[HSE06] AuCu2GaS4 [Ama2, #40] (remark: doubtful: it includes the strain energy of another functional's geometry): energy relative to the I-42m ordering = -1.331 meV/atom
[HSE06] K2HgSiTe4 [P4/nbm, #125], P-42m configuration, 100% heteroatomic pairs: energy relative to the I-42m ordering = 16.94 meV/atom
[BEEF-vdW] NaHg2GaS4 [C2, #5] (remark: doubtful: it includes the strain energy of another functional's geometry): energy relative to the I-42m ordering = 18.81 meV/atom
[LDA] BaLi2GeS4 [I-4, #82] (remark: doubtful: it includes the strain energy of another functional's geometry): energy relative to the I-42m ordering = 203.8 meV/atom
[PBEsol] SrCu2SiS4 [P-42c, #112]: energy relative to the I-42m ordering = 137.0 meV/atom, directionally averaged hole effective mass (harmonic mean) = 1.490 m₀
[GFN1-xTB (tight binding)] LiCuAg2Cl4 [Pmm2, #25]: energy relative to the I-42m ordering = -1.910 meV/atom
[WC] Cu3AsS4 [Pc, #7] (remark: doubtful: it includes the strain energy of another functional's geometry): energy relative to the I-42m ordering = 45.64 meV/atom
[LDA] AgZn2GaS4 [Ama2, #40] (remark: doubtful: it includes the strain energy of another functional's geometry): energy relative to the I-42m ordering = 39.17 meV/atom
[optPBE-vdW] MgAgZn2Se4 [Ama2, #40] (remark: doubtful: it includes the strain energy of another functional's geometry): energy relative to the I-42m ordering = -11.46 meV/atom
[HSE06] Cu2CdSnTe4 [P1, #1] (remark: doubtful: it includes the strain energy of another functional's geometry): energy relative to the I-42m ordering = 72.10 meV/atom
[HSE06] Ag3BiSe4 [Amm2, #38] (remark: doubtful: it includes the strain energy of another functional's geometry): energy relative to the I-42m ordering = 31.34 meV/atom
[HSE03] Rb2ZnGeSe4 [P4/nbm, #125] (remark: doubtful: it includes the strain energy of another functional's geometry): energy relative to the I-42m ordering = 10.33 meV/atom
[LDA] NaZn2AlSe4 [Aem2, #39] (remark: doubtful: it includes the strain energy of another functional's geometry): energy relative to the I-42m ordering = 16.33 meV/atom
[revTPSS] MgAg2GeSe4 [Ama2, #40] (remark: doubtful: it includes the strain energy of another functional's geometry): energy relative to the I-42m ordering = 89.62 meV/atom
[r2SCAN] ordered CdSn0.5Ge0.5As2 [C2, #5]: energy relative to the I-42m ordering = -40.88 meV/atom
[r2SCAN] ZnIn2SnSb4 [Amm2, #38]: energy relative to the I-42m ordering = 13.54 meV/atom